Calculated properties

harmonic transition-state theory on RPBE//rev-vdW-DF2 gives the reaction N2H4* → 2 NH2* on Ru(0001) precovered with 3.1 Me-amd per nm² (1.59 nm² cell, Me-amd: N,N'-dimethylacetamidinate) (remark: any barrier to entering the layer is left out) a log10 of the reaction probability per collision from the gas (300 °C, if the layer doesn't block it) of -15.5. optB86b-vdW on r2SCAN geometries predicts that germanium substituting for rhodium in rhodium aluminide in Pm3̄m, No. 221 (remark: not checked against measurements) has a solution energy (against bulk Ge and bulk Rh) of 3.60 eV. r2SCAN ΔSCF on r2SCAN+rVV10 geometries gives a surface Zn atom (bonded to 2 F and 2 O, and to F of the adsorbate; 1.3 Å below the adsorbate-free surface's top heavy atom) beside reacted XeF2 (split into FXe (on O) and F (on Zn)) on wurtzite ZnO(101̄0) fluorinated to 11.9 F/nm² (θ = 0.75 nm⁻²) (remark: its lab check passed, but had no case like this; the surface is metastable, as it has a lower form; its calibration, in a metal, may not carry over; other products may be lower) a core-level Zn 2p3/2 binding energy (from the vacuum level of the adsorbate-free surface, calibrated to one measured line) of 1028.58 eV. HSE06 ΔSCF on r2SCAN+rVV10 geometries predicts that a C atom (in CH3Ga; bonded to 3 H and Ga) of the adsorbed product of the step O-H* + O-GaMe2* → (O)2GaMe* + CH4 (earlier: GaMe3 binds at O-H and loses Me as CH4) on rutile SnO₂(110) hydroxylated to 4.7 terminal OH and 4.7 bridging OH per nm² (θ = 0.78 nm⁻²) (remark: its lab check passed, but had no case like this; the product may have lower forms) has a core-level C 1s binding energy (from the vacuum level of the adsorbate-free surface, calibrated to one measured line) of 289.11 eV. ωB97M-V/SMD//B3LYP-D4 with no outer waters gives the aqueous equilibrium [Hg(SO4)(H2O)5] + SO4²⁻ ⇌ [Hg(SO4)2(H2O)4]²⁻ + H2O (ligand, in any protonation state: sulfate) (remark: this method missed its lab check; the method's mean absolute error on like measurements is 9.3 log units) a log10 of the binding constant at 25 °C of 7.3 and a standard Gibbs energy of reaction at 25 °C of -41.5 kJ/mol. PBE0-D3(BJ)//ωB97X-D3(BJ) predicts that gaseous Cu(nacnac)(SMe2) (name: (dimethyl sulfide)(N,N'-dimethyl-2,4-pentanediiminato)copper) (remark: not checked against measurements; the ion is at best metastable; a dipole-bound anion wouldn't show in this basis) has an adiabatic electron affinity (the anion is in loosely held pieces) of -0.72 eV. BEEF-vdW on rev-vdW-DF2 geometries predicts that an ordered monolayer of the alkyne C20H38 (R-C≡CH → RCC* + ½ H2, R = octadecyl) on bare NiAl(110) (4.33 molecules per nm², 1 per cell) (remark: not checked against measurements) has a reaction energy per molecule (from the uncoated surface and the gas, negative if favourable) of -2.14 eV and a work function of the uncoated surface of 4.93 eV. r2SCAN on HSE06 geometries predicts that Mg on Si's site next to Mg on Si's site in 4H-SiC in P63mc (4H polytype, charge +1, spin 5/2, on the hexagonal site of Si and the quasi-cubic site of Si, about Cs symmetry, nucleus: C with 2 Si at 1.81 to 1.82 Å and 2 Mg at 2.06 to 2.08 Å, with the most spin) has a net spin on the atom (in its Voronoi cell) of 0.665 electrons. RPBE on rescaled r2SCAN geometries predicts that one F atom captured by the Ti monovacancy in pentatitanium trisilicide in P6₃/mcm, No. 193 (minimum-energy V_Ti site, F neighbors: 5 Ti) (remark: not checked against measurements; includes the vacancy's move to another kind of site; a site further from the vacancy may bind it more) has a binding energy of interstitial F to the vacancy (positive if they attract, without zero-point energy) of -0.04 eV and a binding energy of interstitial F to the vacancy (positive if they attract, with zero-point energy from r2SCAN) of -0.04 eV. RPBE gives nickel substituting for tantalum in rock salt tantalum(IV) carbide in Fm3̄m, No. 225 (remark: not checked against measurements) a lowest principal value of the elastic dipole (positive if it expands the crystal) of -1.6 eV, a middle principal value of the elastic dipole (positive if it expands the crystal) of -1.6 eV and a highest principal value of the elastic dipole (positive if it expands the crystal) of 2.3 eV. HSE06 on r2SCAN geometries gives N on As's site at the B core of the 90° Shockley partial in BAs in F-43m (Burgers vector 1/6⟨112⟩, line along ⟨110⟩, glide plane (111), core structure: glide set, with the double-period reconstruction, one defect per 13.5 Å of line) (remark: not checked against measurements) a most stable charge state (at the core, Fermi level at mid-gap) of 0.00 e, a most stable charge state (in the bulk, Fermi level at mid-gap) of 0.00 e and a transition level above the bulk valence band (+1/0, at the core) of 0.17 eV. r2SCAN+rVV10 gives GaEt3 adsorbed on chlorinated rutile TiO2(110), with 2.6 terminal Cl and 2.6 bridging Cl per nm² (coverage 0.87 per nm², reacted: split into GaC4H10 (on Cl) and C2H5 (on O), 1 Ga-C bond opened) (remark: not checked against measurements; depends on the slab's thickness; other products may be lower) a reactive adsorption energy from the gas (negative if exothermic) of -1.67 eV.